Computed values

GGA-PBE predicts that orthorhombic Sc2Co2Ni (Cmce) has a lattice constant a of 4.797 Å, a b-axis length of 8.786 Å and a unit-cell edge length c of 7.169 Å.
GGA-PBE gives tetragonal Hf3SnO8 (P-4m2) (under 12 GPa) a lattice constant a of 3.538 Å, a unit-cell edge length c of 10.30 Å, a crystallographic density D_x of 10.07 g/cm³, a mean nearest-neighbor separation of 2.045 Å and an average of the 4 shortest interatomic distances from the Sn site of 2.053 Å.